Simulation summary

* beta-gallium(II) sulfide (P6_3/mmc), cell and ions relaxed in r2SCAN+rVV10: r2SCAN+rVV10 with independent particles and r2SCAN+rVV10's gap high-frequency dielectric constant 6.62; vs observed: electronic permittivity 6.7 (hexagonal, in the basal plane)